Computed values

With vdW-DF2, we obtain for Cu3Ta [Fm-3m] a density of electronic states g(E) within roughly 0.2 eV on either side of the Fermi level of 0.360 states/eV per atom and an avg. Fermi velocity v_F of 4.573 10⁵ m/s.